IrSi (iridium monosilicide) in Pnma, interstitial oxygen (O_{i}) diffusion, fastest direction: [010]; r2SCAN+rVV10 + harmonic transition-state theory on rescaled r2SCAN geometries and vibrations (remark: not checked against measurements; one hop wasn't confirmed by a DFT saddle, so a barrier may be higher; most of the impurity would be trapped at vacancies, so a measured diffusivity would be lower); log₁₀[D(100 °C)/(m² s⁻¹)] -10.8; log₁₀[D(400 °C)/(m² s⁻¹)] -9.1; log₁₀[D(800 °C)/(m² s⁻¹)] -8.3; activation energy for diffusion from the Arrhenius slope at 400 °C 0.29 eV; log₁₀[D₀/(m² s⁻¹)] at 400 °C -7.0
one additional Cl atom incorporated in an amorphous Ti35Si22N43 matrix, avg. over cells, w/o tunneling; RPBE + harmonic transition-state theory on rescaled r2SCAN geometries and vibrations (remark: not checked against measurements; a most stable site has a host atom moved to another place, and a lower one may have been missed; mostly host atoms move at a saddle, so the prefactor is poor; the glass itself settled at a site, which makes this unsure; the chain of hops may not join up in DFT; for H in metallic glasses such barriers are mostly above the measured ones; a learned potential made the glass; may be off by several orders of magnitude); diffusion coefficient at 25 °C as log₁₀(D/(m²/s)) -65.3; diffusion coefficient at 100 °C as log₁₀(D/(m²/s)) -53.6; diffusion coefficient at 400 °C as log₁₀(D/(m²/s)) -32.8
Ta2C (ditantalum carbide) in P-3m1, interstitial hydrogen (H_{i}) diffusion, without tunneling correction, fastest direction, parallel to the (001) plane; RPBE + harmonic transition-state theory on rescaled r2SCAN geometries and vibrations (remark: not checked against measurements); log₁₀[D(100 °C)/(m² s⁻¹)] -11.8; log₁₀[D(400 °C)/(m² s⁻¹)] -9.4; log₁₀[D(800 °C)/(m² s⁻¹)] -8.2; activation energy for diffusion from the Arrhenius slope at 400 °C 0.41 eV; log₁₀[D₀/(m² s⁻¹)] at 400 °C -6.3
Pd (palladium) in Fm-3m, interstitial chlorine (Cl_{i}) diffusion; r2SCAN + harmonic transition-state theory (remark: not checked against measurements; run without spin, though r2SCAN would give the crystal moments; most of the impurity would be trapped at vacancies, so a measured diffusivity would be lower); log₁₀[D(100 °C)/(m² s⁻¹)] -11.3; log₁₀[D(400 °C)/(m² s⁻¹)] -9.1; log₁₀[D(800 °C)/(m² s⁻¹)] -8.0; activation energy for diffusion from the Arrhenius slope at 400 °C 0.37 eV; log₁₀[D₀/(m² s⁻¹)] at 400 °C -6.3